Formula & Symmetry & Case & Functional & Remark & Result \\
\hline
TaSe2 & P-6m2 & W substituting for Ta (site 2 of 3), 1 in 16 & mBEEF & doubtful: the cells may differ in a second way, such as a distortion that only some of them made, so their differences needn't come from the stated change & DOS within ~0.4 eV of E_F 0.598 states/eV per atom \\
CuZr2As4 & No. 115 & neutral Zr monovacancy, 28-atom supercell & DFT (PBEsol) & - & DOS within ~0.4 eV of E_F 0.322 states/eV per atom \\
Pd3Pt12Ru & No. 123 & neutral interstitial C, 32-atom supercell & hybrid DFT (HSE06) & - & DOS within ~0.4 eV of E_F 1.061 states/eV per atom \\
OsO2Cl2 & - & F incorporated on the Cl sublattice in a sheet, 1 out of 8 & DFT (r2SCAN) & doubtful: the cells may be in different spin or electronic states, so their differences needn't come from the stated change & DOS within ~0.4 eV of E_F 0.502 states/eV per atom; total spin magnetic moment of the cell 3.559 Bohr magnetons \\
CrZr7N8 & No. 166 & neutral Cr antisite on the Zr site (site 1 of 4), 48-atom supercell & r2SCAN+rVV10 & - & DOS within ~0.4 eV of E_F 0.321 states/eV per atom; spin polarization near E_F -3.56 %; total spin magnetic moment of the cell 9.509 Bohr magnetons; maximum atom-resolved spin moment 2.486 Bohr magnetons \\
Ir2TiCaGe & No. 119 & neutral Ir monovacancy, 25-atom supercell & hybrid DFT (HSE06) & - & DOS within ~0.4 eV of E_F 0.511 states/eV per atom \\
Fe2ZnAl & I4/mmm & Sn substituting for Zn, 1 in 9 & DFT (PBEsol) & - & DOS within ~0.4 eV of E_F 0.811 states/eV per atom; spin polarization near E_F -60.25 %; total spin magnetic moment of the cell 35.6 Bohr magnetons; maximum atom-resolved spin moment 2.130 Bohr magnetons \\
Al12NiRu & No. 38 & neutral Ru antisite on the Al site (next to 10 Al and 1 Ru), 42-atom supercell & optB88-vdW & - & DOS within ~0.4 eV of E_F 0.371 states/eV per atom \\
Sn2AgLa5 & No. 139 & - & mBEEF & - & DOS within ~0.4 eV of E_F 1.043 states/eV per atom \\
Pd9Ca3B2Ge & No. 147 & Cd incorporated on the Ca sublattice (12-fold site), 1 out of 9 & DFT (PBEsol) & - & DOS within ~0.4 eV of E_F 0.335 states/eV per atom \\
Ni4LaMg & No. 216 & - & DFT (r2SCAN) & - & DOS within ~0.4 eV of E_F 0.817 states/eV per atom \\
Cu3Pt4Cr & No. 12 & Au incorporated on the Cu sublattice (next to 4 Cr and 8 Pt), 1 out of 12 & DFT (PBEsol) & - & DOS within ~0.4 eV of E_F 0.756 states/eV per atom; total spin magnetic moment of the cell 10.94 Bohr magnetons; maximum atom-resolved spin moment 2.493 Bohr magnetons \\
NiCu3Te3Se & No. 160 & - & revTPSS & - & DOS within ~0.4 eV of E_F 0.723 states/eV per atom \\
Al3Ru6Nb2Ti & No. 139 & neutral Ru monovacancy (next to 4 Al, 2 Nb and 2 Ti), 24-atom supercell & DFT (PBEsol) & - & DOS within ~0.4 eV of E_F 0.379 states/eV per atom \\
GaCuZr & No. 216 & neutral Zr antisite on the Ga site, 48-atom supercell & r2SCAN+SOC & - & DOS within ~0.4 eV of E_F 0.274 states/eV per atom \\
Co3MnHf2 & No. 194 & - & MS-B86bl & not the ground state & DOS within ~0.4 eV of E_F 0.944 states/eV per atom; spin polarization near E_F -16.14 %; maximum atom-resolved spin moment 2.236 Bohr magnetons \\